Computed values

Within HSE06, the point defect Mo_Zr in PdZrTe4 in P-3m1 (1 out of 4) is found to have a net spin moment of the cell of 2.861 μB and a largest spin moment on one atom of 2.390 μB.
The point defect V_Br⁰ (site 1 of 2) in In2ScKBr6 in R3 (30 atoms per supercell) was studied in MS0 (remark: doubtful), where its net spin moment of the cell equals 1 μB.
The point defect Na_Sr in SrRaBr4 in R-3m (1 out of 4) was studied in TASK (remark: doubtful: the moment doesn't fit the electron count, so bands are partly filled on this k-mesh), where its net spin moment of the cell equals 0.545 μB and its largest spin moment on one atom equals 0.046 μB.
Within r2SCAN, the point defect Cl_Br in CoSrO2Br in Cmcm (1 out of 6) is found to have a net spin moment of the cell of 12 μB.
Within rev-vdW-DF2, the point defect Ir_Te in alpha-tellurium(IV) oxide in P4_12_12 (1 out of 8) is found to have a net spin moment of the cell of 1 μB and a largest spin moment on one atom of 0.582 μB.
As substituting for Bi in BiInMn2O6 in R3 (1 in 4) was studied in PBEsol, where its net spin moment of the cell equals 32 μB and its largest spin moment on one atom equals 3.641 μB.
Within r2SCAN+rVV10, the point defect K_i⁰ in RuAgKCl6 in P312 (27 atoms per supercell) is found to have a net spin moment of the cell of 5 μB and a largest spin moment on one atom of 1.142 μB.
Within rVV10, the point defect Bi_Se (site 1 of 9) in ordered Hf0.6Zr0.4S0.2Se1.8 in P3m1 (1 out of 36) (remark: doubtful: the moment doesn't fit the electron count, so bands are partly filled on this k-mesh) is found to have a net spin moment of the cell of 0.725 μB and a largest spin moment on one atom of 0.181 μB.
The point defect P_O (4-fold site) in MoLa2O6 in I4_1/acd (1 out of 24) was studied in r2SCAN+rVV10, where its net spin moment of the cell equals 1 μB and its largest spin moment on one atom equals 0.200 μB.
Within r2SCAN, the point defect P_O in SnTiBa2O6 in Fm-3m (1 out of 24) is found to have a net spin moment of the cell of 1 μB and a largest spin moment on one atom of 0.434 μB.
Within HSE06, W substituting for Mn in a sheet of MgMn2O8 (1 in 6) is found to have a net spin moment of the cell of 1 μB.
The point defect Mg_Nb⁰ (site 1 of 2) in Nb2ZrMgO8 in C2 (24 atoms per supercell) was studied in PBEsol+SOC, where its net spin moment of the cell equals 2.998 μB, its largest spin moment on one atom equals 0.565 μB and its largest orbital moment on one atom, in size equals 0.003 μB.
Within rVV10, the point defect Va_N⁰ (next to 2 S) in VS2N3Cl2 in P-1 (32 atoms per supercell) is found to have a net spin moment of the cell of 1 μB and a largest spin moment on one atom of 0.508 μB.
The point defect Mn_Ge in alpha-quartz germanium oxide (1 out of 9) was studied in PBEsol, where its net spin moment of the cell equals 3 μB and its largest spin moment on one atom equals 2.293 μB.
The point defect C_B⁰ in rubidium tetracyanoborate in I4_1/a (40 atoms per supercell) was studied in vdW-DF-cx, where its net spin moment of the cell equals 1 μB and its largest spin moment on one atom equals 0.071 μB.
Within PBEsol, Ga3In12Si2N13 in C2 (widely separated impurity pair) is found to have a net spin moment of the cell of 1.93 μB, a largest spin moment on one atom of 0.219 μB and an interaction energy of the pair (negative for attraction) of -0.582 eV.
Within r2SCAN, Mo substituting for Sb in Y6Sb2As3Te in P-1 (1 in 6) (remark: doubtful) is found to have a net spin moment of the cell of 2.842 μB.
Within r2SCAN, the point defect Sb_Po in polonium(IV) oxide in Fm-3m (1 out of 16) is found to have a net spin moment of the cell of 1 μB and a largest spin moment on one atom of 0.241 μB.
Within LDA, Ag substituting for Be in BeHgS2 in I-42d (1 in 8) (remark: doubtful) is found to have a net spin moment of the cell of 0.137 μB and a largest spin moment on one atom of 0.026 μB.
A neutral Pb interstitial in PbRuTeO6 in P312 (27-atom cell) was studied in r2SCAN, where its net spin moment of the cell equals 4 μB and its largest spin moment on one atom equals 1.183 μB.
The point defect Ga_Zn (site 1 of 2) in ordered Mg0.25Hg0.25Zn0.5Te in I-4 (1 out of 8) was studied in LDA (remark: doubtful), where its net spin moment of the cell equals 0.037 μB and its largest spin moment on one atom equals 0.006 μB.
The point defect H_i⁰ in MoLa3O6 in R-3 (40 atoms per supercell) was studied in PBEsol (remark: not the ground state; doubtful: two programs disagree under PBEsol), where its net spin moment of the cell equals 11 μB.
Within rVV10, the point defect Mn_Sn (site 2 of 2) in tin(IV) sulfide in R-3m (1 out of 12) is found to have a net spin moment of the cell of 3 μB and a largest spin moment on one atom of 2.894 μB.
Ba substituting for Cs in Cs2AgCuBr6 in I4/mmm (25% Ba) was studied in r2SCAN (remark: doubtful: the moment doesn't fit the electron count, so bands are partly filled on this k-mesh), where its net spin moment of the cell equals 1.556 μB and its largest spin moment on one atom equals 0.319 μB.